Calculated properties

Q: What does one-shot HSE06 on r2SCAN+rVV10 orbitals and geometries give for an unsupported ultrathin film of alpha-phase Al₂O₃ (corundum, R-3c) consisting of 7 cation layers parallel to (0001) (clean 2×2 slab cell, 1 Ga replacing Al per 78 Å² cell, dopants one cation layer below the surface, indices w.r.t. the 4.8 × 4.8 × 13.0 Å cell) (remark: the same calculation in r2SCAN+rVV10 missed its lab check)?
A: The Ga segregation energy relative to the film center, negative when favorable is 0.025 eV per Ga.

Q: What does PBEsol on r2SCAN+rVV10 geometries give for a vacuum-separated Hf₀.₅Zr₀.₅O₂ (101) slab containing 6 cation planes and constructed from the tetragonal structure (space group P42/nmc) (indices on the 3.6×3.6×5.2 Å cell, Hf/Zr in alternate planes, no passivation, 2 Ga_Hf and 1 V_O per 45 Å² supercell, dopants in the top cation layer) (remark: the same calculation in r2SCAN+rVV10 missed its lab check; the doped film is only metastable; the doped film is only metastable with the dopants in the middle)?
A: The Ga segregation energy relative to the film center, negative when favorable is -0.553 eV per Ga.